DFT results

Bi2Te3, sheet
functional: HSE03
ionization energy: 5.64 eV

GaSbSe2Te, sheet, +4.5% biaxial strain in its plane
functional: LDA
remark: doubtful
ionization energy: 5.73 eV

HfSSe, sheet
functional: HSE
remark: doubtful
ionization energy: 6.19 eV

WSe2, sheet
functional: r2SCAN+rVV10
ionization energy: 5.34 eV

YCl<sub>3</sub> (yttrium trichloride), atomically thin sheet
functional: r²SCAN
ionization energy: 8.76 eV

MoSSe, atomically thin sheet
functional: HSE06@PBE
remark: doubtful
ionization energy: 5.54 eV

SnBiSbSe4, sheet
functional: r²SCAN
remark: doubtful
ionization energy: 5.66 eV

SiV<sub>2</sub>MoO<sub>10</sub>, atomically thin sheet, uniaxial strain of +1.5% in the sheet plane, transverse to the shortest primitive vector
functional: GGA-PBEsol
ionization energy: 8.28 eV

GaS (gallium monosulfide), atomically thin sheet
functional: LDA
ionization energy: 6.40 eV

vanadium molybdenum oxide (V<sub>2</sub>MoO<sub>8</sub>), atomically thin sheet
functional: LDA
remark: doubtful
ionization energy: 8.71 eV

SnGeSSe, atomically thin sheet, both in-plane lattice constants changed by +1%
functional: GGA-PBEsol
remark: doubtful
ionization energy: 4.86 eV

HSnPS<sub>3</sub>, atomically thin sheet
functional: LAK
ionization energy: 5.97 eV

MgBi2Se4, sheet, on the lattice of MgIn2Se4
functional: GGA-PBE
ionization energy: 4.70 eV

ordered Sn<sub>0.5</sub>Ge<sub>0.5</sub>Se, atomically thin sheet, both in-plane lattice constants changed by +2.4%
functional: GGA-PBE
remark: doubtful
ionization energy: 5.03 eV

ordered WS<sub>1.5</sub>Se<sub>0.5</sub>, atomically thin sheet, uniaxially strained by +4% along a shortest lattice vector, transverse dimensions unchanged
functional: r²SCAN
remark: doubtful
ionization energy: 5.45 eV

NbOBrI, sheet, +1.5% biaxial strain in its plane
functional: HSE06@PBE
ionization energy: 5.57 eV